tungsten mononitride (Pm-3m), point defect Pd_W, chemical potentials bounded by the elemental phases or spontaneous vacancy formation, competing compounds not considered; optB86b-vdW on r2SCAN geometries (remark: not checked against measurements); solution energy (W-rich, Pd from bulk Pd) 3.30 eV; solution energy (N-rich, Pd from bulk Pd) 2.22 eV
molybdenum disilicide (I4/mmm), point defect K_Mo, chemical potentials bounded by the elemental phases or spontaneous vacancy formation, competing compounds not considered; optB86b-vdW on r2SCAN geometries (remark: not checked against measurements; may not be converged with the cell's size); solution energy (Mo-rich, K from bulk K) 7.99 eV; solution energy (Si-rich, K from bulk K) 6.61 eV
ZrSi2 (Cmcm), interstitial Rh; PBEsol on r2SCAN geometries (remark: not checked against measurements); solution energy (against bulk Rh) -1.14 eV
additional silver atom in the amorphous Si3N4 matrix, q = +2 e, Fermi level in mid-gap, arithmetic mean over the global-minimum sites of the cells; DD-PBE0 on r2SCAN geometries (remark: not checked against measurements; a learned potential made the glass; charge or spin leaves the guest in some cells; the guest binds to a flaw of the glass in some cells); solution energy (against a free Ag atom) 1.10 eV
vanadium nitride (P-6m2), point defect Ag_i; RPBE on r2SCAN geometries (remark: not checked against measurements; it pushes an atom of V off its site); solution energy (against bulk Ag) 14.48 eV
tantalum diboride (P6/mmm), point defect Pd_Ta; optB86b-vdW on r2SCAN geometries (remark: not checked against measurements); solution energy (against bulk Pd and bulk Ta) 2.35 eV
cobalt monosilicide (P2_13), S at a vacancy trap on the Co sublattice, S coordination: 3 Co + 5 Si, incl. E_f of the Co vacancy, μ_S from S2(g), μ_Co from elemental Co; PBEsol on rescaled r2SCAN geometries (remark: not checked against measurements); solution energy (without zero-point energy) 3.93 eV; solution energy (with zero-point energy from r2SCAN) 3.96 eV
Ru2Al3 (I4/mmm), point defect Hf_Ru; DFT (r2SCAN) (remark: not checked against measurements); solution energy (against bulk Hf and bulk Ru) 1.51 eV